{"formula": "hexagonal gadolinium(III) hydride", "sg": "P-3c1, trigonal", "case": "V_Gd⁰ defect, 24-atom host supercell", "xc": "PBEsol+SOC", "density of electronic states g(E) within roughly 0.4 eV on either side of the Fermi level [states/eV per atom]": 0.095, "M_tot per cell [μB]": 33.96, "maximum local spin moment [μB]": 6.737, "largest orbital moment magnitude on any atom [μB]": 0.024}
{"formula": "(10-10)-oriented hexagonal intermetallic La6InSn2 surface", "sg": "P-62m, hexagonal", "case": "thickness t = 22.6 Å", "xc": "LDA", "workfunction [eV]": 2.88}
{"formula": "tetragonal intermetallic NiAl8", "sg": "I4/mmm, tetragonal", "case": "Ga_Al defect (next to 11 Al and 1 Ni), 1 out of 24", "xc": "revTPSS", "remark": "doubtful: it includes the strain energy of another functional's geometry", "ΔE_sub [eV]": 0.04}
{"formula": "monoclinic CuAsF5", "sg": "C2/c, monoclinic", "case": "2D sheet, 2 layers thick", "xc": "LDA", "remark": "not the ground state; doubtful: the k-points may have missed a band edge, or a crossing of bands", "CBM depth below vacuum [eV]": 7.67}
{"formula": "rhombohedral Bi3Se4 (bismuth selenide)", "sg": "R-3m, rhombohedral", "case": "Ca_Bi defect (site 2 of 2), 1 out of 12", "xc": "r2SCAN+D3(BJ)-ATM", "density of electronic states g(E) within roughly 0.4 eV on either side of the Fermi level [states/eV per atom]": 0.300}
{"formula": "tetragonal Rb2TeO2F4", "sg": "I4/m, tetragonal", "xc": "GGA-PBEsol", "cell volume per atom [Å^3/atom]": 19.4}
{"formula": "orthorhombic intermetallic TiPt2", "sg": "Immm, orthorhombic", "xc": "GGA-PBEsol", "remark": "without LO-TO splitting", "ω_max(Γ) [cm^-1]": 228}
{"formula": "CaMgAl", "sg": "P-62m", "case": "Cd substituting for Al (next to 6 Ca and 3 Mg), 1 in 9", "xc": "r²SCAN", "density of electronic states g(E) within roughly 0.4 eV on either side of the Fermi level [states/eV per atom]": 0.597}
{"formula": "orthorhombic ordered CoZnSn0.5Si0.5", "sg": "Amm2, orthorhombic", "xc": "r²SCAN", "cell volume per atom [Å^3/atom]": 15.1}
{"formula": "(010)-oriented orthorhombic Ag2GeS2Te surface", "sg": "Imm2, orthorhombic", "case": "thickness t = 5.9 Å", "xc": "PBEsol+D3(BJ)", "ionization potential [eV]": 5.05}
{"formula": "CaMg2Cu2", "sg": "I4/mmm", "xc": "mBEEF", "density of electronic states g(E) within roughly 0.4 eV on either side of the Fermi level [states/eV per atom]": 0.438}
{"formula": "hexagonal YNi3AlB (yttrium nickel aluminum boride)", "sg": "P6/mmm, hexagonal", "xc": "LDA", "density of electronic states g(E) within roughly 0.4 eV on either side of the Fermi level [states/eV per atom]": 0.626}
{"formula": "orthorhombic intermetallic Ag4Zn2Al", "sg": "Cmmm, orthorhombic", "xc": "LDA", "remark": "doubtful", "density of electronic states g(E) within roughly 0.4 eV on either side of the Fermi level [states/eV per atom]": 0.275}
{"formula": "tetragonal Pd5BiSe2 (palladium bismuth selenide)", "sg": "I4/mmm, tetragonal", "case": "2D sheet, 1 ML", "xc": "rVV10", "cleavage energy [J/m²]": 0.61}
{"formula": "cubic scandium(III) oxide", "case": "Sr_Sc defect (site 1 of 2), 1 out of 16", "xc": "SevenNet-0 (machine-learned potential)", "ΔE_sub [eV]": 3.75}
{"formula": "Sc6Hf3TiN8", "sg": "Cm", "xc": "r²SCAN", "crystal density [g/cm³]": 7.028, "average nearest-neighbor distance [Å]": 2.216, "a-axis lattice constant [Å]": 26.17, "unit-cell parameter b [Å]": 3.177, "c [Å]": 5.500, "conventional-cell β [°]": 93.98}
{"formula": "YRhBi2", "sg": "P4/nmm", "case": "(100) surface, 6.8 Å film", "xc": "BEEF-vdW", "density of electronic states g(E) within roughly 0.2 eV on either side of the Fermi level [states/eV per atom]": 0.445}
{"formula": "Sc8Te3Se", "sg": "Amm2", "xc": "PET-OMat-S (machine-learned potential)", "VRH shear modulus G [GPa]": 35.61, "polycrystalline Young's modulus (Hill) [GPa]": 91.27, "highest Gamma-point phonon wavenumber of the calculated cell [cm^-1]": 285.1, "formation energy referenced to the I4/mmm phases of Sc2Te and Sc2Se [meV/atom]": 12.69, "Voigt-Reuss-Hill Poisson ratio ν_VRH": 0.282, "vL (polycrystal) [km s⁻¹]": 4.772}
{"formula": "Sc3PtNi2", "sg": "P4/mmm", "case": "(101) surface, 12.0 Å film", "xc": "GGA-PBEsol", "density of electronic states g(E) within roughly 0.2 eV on either side of the Fermi level [states/eV per atom]": 0.703}
{"formula": "Cr2MnZnF8", "sg": "C2/m", "xc": "GGA-PBEsol", "remark": "not the ground state", "maximum local spin moment [μB]": 4.295}
{"formula": "tetragonal intermetallic Mg6LaSc", "sg": "P4/mmm, tetragonal", "case": "Sc_La⁰ defect, 32-atom simulation cell, with respect to the elemental phases", "xc": "r2SCAN+D3(BJ)", "energy of formation [eV]": 0.41}
{"formula": "AcScTeO6", "sg": "P312", "case": "(11-20) surface, 10.7 Å film", "xc": "GGA-PBEsol", "CBM depth below vacuum [eV]": 4.31}
{"formula": "(101)-oriented tetragonal intermetallic CaRhBi2 surface", "sg": "P4/nmm, tetragonal", "case": "thickness t = 8.2 Å", "xc": "r2SCAN+D3(BJ)+SOC", "computed band gap Eg [eV]": 0.00}
{"formula": "HfZr2TiS4O4", "sg": "C2", "xc": "SCAN", "hole effective mass (harmonic mean over directions) [mₑ]": 0.352}
{"formula": "orthorhombic Cs4F3Br", "sg": "Pmmm, orthorhombic", "xc": "HSEsol", "average electron effective mass [mₑ]": 0.42}
{"formula": "cubic intermetallic YbCu4Cd", "sg": "F-43m, cubic", "case": "H_i⁰ defect, 24-atom host supercell", "xc": "HSE12", "remark": "doubtful", "density of electronic states g(E) within roughly 0.4 eV on either side of the Fermi level [states/eV per atom]": 0.343}
{"formula": "Mg3MoN3", "sg": "Cmcm", "case": "(001) surface, 11.1 Å film", "xc": "r2SCAN+SOC", "computed band gap Eg [eV]": 0.00}
{"formula": "(10-10)-oriented rhombohedral intermetallic Sc4Rh2NiGa surface", "sg": "R-3m, rhombohedral", "case": "thickness t = 6.5 Å", "xc": "HSE", "remark": "doubtful: it includes the strain energy of another functional's geometry", "surface formation energy [J/m²]": 1.60}
{"formula": "Mg2YPd4Al", "sg": "R-3m", "xc": "rMS-RPBEl", "remark": "doubtful: it includes the strain energy of another functional's geometry", "formation energy from the elements [eV atom⁻¹]": -0.80}
{"formula": "chalcopyrite silver aluminum disulfide", "sg": "I-42d, tetragonal", "case": "In_Ag defect, 1 out of 8", "xc": "MACE-MPA-0+D3(BJ) (machine-learned potential)", "ΔE_sub [eV]": 0.76}
{"formula": "RaPo", "sg": "Fm-3m", "xc": "WC", "hole effective mass (harmonic mean over directions) [mₑ]": 0.270}
{"formula": "(100)-oriented tetragonal SnNiRhLaSb surface", "sg": "P4/nmm, tetragonal", "case": "thickness t = 6.6 Å", "xc": "SG4", "computed band gap Eg [eV]": 0.00}